{"compound": "Co₂FeZr", "space_group": "Fm3̄m, No. 225", "method": "r2SCAN meta-GGA", "theoretical density [g cm⁻³]": 7.86, "formation energy ΔE_cp relative to the most competing phases [meV per atom]": 90, "cohesive energy per atom [eV/atom]": 5.13, "density of states at the Fermi level [per eV per atom]": 0.43}
{"compound": "CrN₆ReTh₂", "space_group": "Fm3̄m, No. 225", "method": "r2SCAN meta-GGA", "theoretical density [g cm⁻³]": 11.17, "cohesive energy per atom [eV/atom]": 6.23, "density of states at the Fermi level [per eV per atom]": 0.12}
{"compound": "Ni₄O₈Zn₃", "space_group": "R3̄m, No. 166", "method": "r²SCAN+U", "theoretical density [g cm⁻³]": 6.31}
{"compound": "HfI₄Li", "space_group": "P1̄, No. 2", "method": "r²SCAN+rVV10", "theoretical density [g cm⁻³]": 5.80, "formation energy ΔE_cp relative to the most competing phases [meV per atom]": 85, "cohesive energy per atom [eV/atom]": 3.39}
{"compound": "BaFSe", "space_group": "Cmce, No. 64", "method": "r²SCAN+rVV10", "theoretical density [g cm⁻³]": 5.18, "formation energy ΔE_cp relative to the most competing phases [meV per atom]": 26, "cohesive energy per atom [eV/atom]": 4.86}
{"compound": "Cl₂Li₅N", "space_group": "R3̄m, No. 166", "method": "r2SCAN meta-GGA", "theoretical density [g cm⁻³]": 1.84, "formation energy ΔE_cp relative to the most competing phases [meV per atom]": 0, "cohesive energy per atom [eV/atom]": 3.18}
{"compound": "MnFeIr4", "space_group": "P4/mmm", "method": "r2SCAN meta-GGA", "theoretical density [g cm⁻³]": 17.82, "formation energy ΔE_cp relative to the most competing phases [meV per atom]": 49, "cohesive energy per atom [eV/atom]": 6.25, "density of states at the Fermi level [per eV per atom]": 0.76}
{"compound": "Hf₅O₁₃Y₂", "space_group": "P1, No. 1", "method": "GGA-PBE", "theoretical density [g cm⁻³]": 8.71, "cohesive energy per atom [eV/atom]": 7.52}
{"compound": "H₈Rh₃", "space_group": "I4/mmm, No. 139", "method": "r2SCAN meta-GGA", "theoretical density [g cm⁻³]": 7.17, "formation energy ΔE_cp relative to the most competing phases [meV per atom]": -31, "cohesive energy per atom [eV/atom]": 3.21, "density of states at the Fermi level [per eV per atom]": 0.13}
{"compound": "Cl₆CuTi", "space_group": "P2₁, No. 4", "method": "r²SCAN+U", "theoretical density [g cm⁻³]": 2.22, "formation energy ΔE_cp relative to the most competing phases [meV per atom]": 56}
{"compound": "BaCu3Au2", "space_group": "P6/mmm", "method": "r2SCAN meta-GGA", "theoretical density [g cm⁻³]": 10.46, "formation energy ΔE_cp relative to the most competing phases [meV per atom]": 172, "cohesive energy per atom [eV/atom]": 3.66, "density of states at the Fermi level [per eV per atom]": 0.43}
{"compound": "BaHgK₂Sb₂", "space_group": "Pmc2₁, No. 26", "method": "r²SCAN+rVV10", "theoretical density [g cm⁻³]": 5.20, "formation energy ΔE_cp relative to the most competing phases [meV per atom]": -11, "cohesive energy per atom [eV/atom]": 2.49}